* amorphous oxide of In and Zn in the atomic ratio 1:5, O atom (of a hydroxyl; neighbours Zn at 2.03 Å (which has 4 O), In at 2.24 Å (6 O), In at 2.26 Å (5 O); H at 1.011 Å; 1.01 Å from the defect) at interstitial H (charge +1; as a hydroxyl; nearest metals Zn at 2.3 Å, Zn at 2.4 Å, In at 2.5 Å, In at 2.7 Å and Zn at 2.9 Å): r²SCAN with half a core hole (remark: such values missed their lab check; a learned potential made the glass) oxygen K-edge absorption threshold shift ΔE relative to the same atom in the absence of the defect 1.66 eV, O K-edge NEXAFS centroid shift referenced to the same atom without the defect 1.73 eV
* amorphous In-Zn oxide (In:Zn = 2:1), O atom (of a hydroxyl; neighbours Zn at 2.04 Å (which has 4 O), In at 2.21 Å (6 O), In at 2.27 Å (5 O); H at 0.981 Å; 0.98 Å from the defect) at interstitial H (charge +1; as a hydroxyl; nearest metals Zn at 2.4 Å, Zn at 2.5 Å, In at 2.6 Å, In at 2.7 Å and In at 2.9 Å): r²SCAN with half a core hole (remark: such values missed their lab check; a learned potential made the glass) oxygen K-edge absorption threshold shift ΔE relative to the same atom in the absence of the defect 2.53 eV, O K-edge NEXAFS centroid shift referenced to the same atom without the defect 1.43 eV
* amorphous oxide of In and Ga in the atomic ratio 1:2, O atom (neighbours Ga at 1.91 Å (which has 5 O), Ga at 1.93 Å (4 O), In at 2.21 Å (6 O), In at 2.35 Å (5 O); 2.06 Å from the defect) at an O vacancy (charge +2; the missing O was bonded to 1 In and 2 Ga; nearest metals In at 1.9 Å, Ga at 2.0 Å, Ga at 2.1 Å, In at 3.3 Å and In at 3.4 Å): r²SCAN with half a core hole (remark: such values missed their lab check; a learned potential made the glass; includes a lasting rearrangement of the glass) oxygen K-edge absorption threshold shift ΔE relative to the same atom in the absence of the defect 0.05 eV, O K-edge NEXAFS centroid shift referenced to the same atom without the defect -1.04 eV
* a-In–Ga–Zn–O with cation ratio In:Ga:Zn = 1:4:1, O atom (neighbours Ga at 1.85 Å (which has 4 O), Ga at 1.88 Å (4 O), Ga at 1.89 Å (5 O); 3.83 Å from the defect) at an O vacancy (charge +2; the missing O was bonded to 1 In and 2 Ga; nearest metals Ga at 2.1 Å, In at 2.1 Å, Ga at 2.6 Å, Ga at 3.0 Å and In at 3.5 Å): LAK with a full core hole on r²SCAN geometries (remark: such values missed their lab check; a learned potential made the glass) oxygen K-edge absorption threshold shift ΔE relative to the same atom in the absence of the defect 0.39 eV, O K-edge NEXAFS centroid shift referenced to the same atom without the defect -0.30 eV